DFT results

## 3C-SiC in F-43m, F on C's site, charge +2, 1 unpaired electron, no free-carrier scattering, 1e20 defects/cm³
PBEsol (partly with r²SCAN force constants) + T-matrix and Boltzmann transport results
remark: the same calculation in r2SCAN missed its lab check on dopants that give free carriers; leaves out scattering by the defect's spin or reorientation; may not be converged in the phonon mesh; from a small supercell, whose images affect the defect strongly; rough, as an atom is too loosely held to be harmonic
lattice thermal conductivity at 300 K (with only the defect's mass change): 465 W/(m K)